Calculations on TiO2-B (ε_biax = -1% in the (001) plane) with GFN1-xTB (tight binding) yield a strain energy per atom of 2.050 meV atom⁻¹ and a mean in-plane normal stress in the tension-positive convention of -3.153 GPa.
With PET-MAD-S 1.6 (machine-learned potential), we obtain for Ta5HfC3Si3 (Cm, No. 8) (ε_biax = -3% in the (001) plane) a strain energy per atom of 32.02 meV atom⁻¹ and a mean in-plane normal stress in the tension-positive convention of -12.51 GPa.
With r²SCAN+rVV10, we obtain for h-BN (+3% uniaxial strain parallel to [1-100]) a strain energy per atom of 20.56 meV atom⁻¹ and a uniaxial normal stress (compression negative) of 25.00 GPa.
With DFT (PBEsol), we obtain for GaAl2As3 (P3m1) (+2.4% biaxial strain in the (0001) plane, other dimensions held) a strain energy per atom of 13.79 meV atom⁻¹ and a mean in-plane normal stress in the tension-positive convention of 3.835 GPa.
With GFN1-xTB (tight binding), we obtain for Pb4GeSeTe4 (R3m) (+1.6% biaxial strain in the (0001) plane, other dimensions held) a strain energy per atom of 7.429 meV atom⁻¹ and a mean in-plane normal stress in the tension-positive convention of 2.452 GPa.
With GFN1-xTB (tight binding), we obtain for ordered In0.2Ga0.8P (Imm2, No. 44) (+3% uniaxial strain parallel to [100]) a strain energy per atom of 5.944 meV atom⁻¹ and a uniaxial normal stress (compression negative) of 2.738 GPa.
With DFT (PBEsol), we obtain for Sb4Se2STe3 (Cm, No. 8) (ε_biax = +1.5% in the (010) plane) a strain energy per atom of 1.992 meV atom⁻¹ and a mean in-plane normal stress in the tension-positive convention of 0.777 GPa.
Calculations on pseudocubic CdIn2Se4 (-3.6% uniaxial strain parallel to [100]) with DFT (PBEsol) yield a strain energy per atom of 2.631 meV atom⁻¹ and a uniaxial normal stress (compression negative) of -0.757 GPa.
With PET-OMAD-S (machine-learned potential), we obtain for tennantite (Cu12As4S13) (ε_biax = +1% in the (001) plane) a strain energy per atom of 0.947 meV atom⁻¹ and a mean in-plane normal stress in the tension-positive convention of 0.872 GPa.
With SevenNet-l3i5 (machine-learned potential), we obtain for Y3Sc4N7 (Cm, No. 8) (ε_biax = -3% in the (001) plane) a strain energy per atom of 29.11 meV atom⁻¹ and a mean in-plane normal stress in the tension-positive convention of -12.39 GPa.
Calculations on β-GaAlO3 (C2/m, No. 12) (ε_biax = +3.6% in the (010) plane) with r²SCAN+D3(BJ)-ATM yield a strain energy per atom of 31.44 meV atom⁻¹ and a mean in-plane normal stress in the tension-positive convention of 13.39 GPa.
Calculations on HfSiO4 (P-6m2, No. 187) (ε_biax = -2% in the (10-10) plane) with DFT (PBEsol) yield a strain energy per atom of 6.214 meV atom⁻¹ and a mean in-plane normal stress in the tension-positive convention of -2.125 GPa.